Simulation summary

| compound | case | theory | remark | result |
|---|---|---|---|---|
| OH-functionalized amorphous SiO₂ at 4.1 OH/nm² | etch step (*O)3Si(OH) + H2O(g) + H2O(g) → (*O)2Si(OH)2 + *OH + H2O(g) (H2O breaking the Si-O back bond, with a second H2O as the proton's relay), Si site with initial Si-O bond lengths of 1.60, 1.63, 1.64 and 1.64 Å, cleavage of the 1.64 Å bond, 1.45 nm² surface cell | HSE06-D3(BJ)//r2SCAN+rVV10 with a ωB97M-V cluster correction | not checked against measurements; one patch of a glass that a learned potential made; one site of one small amorphous model; the surface is metastable, as it has a lower form | co-adsorption energy of both molecules before reaction (negative if bound) -1.31 eV; reaction energy (from the separated reactants to the separated products) -0.46 eV; reaction energy (from the separated reactants to the adsorbed products, before desorption) -0.82 eV |
| F-terminated Si(111) with one F per top-layer Si atom | etch step (*Si)3SiF + H2O(g) + H2O(g) → (*Si)3Si(OH) + HF(g) + H2O(g) (H2O replacing F, with a second H2O as the proton's relay), cell area 1.15 nm² | ωB97M-V//r2SCAN+rVV10 with a CCSD(T) cluster correction | not checked against measurements | co-adsorption energy of both molecules before reaction (negative if bound) -0.60 eV; reaction energy (from the separated reactants to the separated products) 0.24 eV; reaction energy (from the separated reactants to the adsorbed products, before desorption) -0.54 eV; desorption energy of both gaseous products 0.79 eV |